- Cd2ZrO4 (Imma), on the lattice of Mg2ZrO4: r2SCAN mean distance to the nearest neighbour 2.041 Å, mean distance from the Cd site to its first shell of neighbours 2.114 Å